According to DFT-PBE, hexagonal Al₃NiTa₂ [P6₃/mmc] has an atomic volume of 14.8 A^3/atom.
At the DFT-r2SCAN level, monoclinic MgO₈Pt₂W [C2/m] (spin-restricted) shows an atomic volume of 11.3 A^3/atom.
According to DFT-r2SCAN, hexagonal Fe₃VZr₂ [P6₃/mmc] has an atomic volume of 15.4 A^3/atom.
According to DFT-r2SCAN, orthorhombic C₄Lu₃Ni [Immm] has an atomic volume of 12.4 A^3/atom.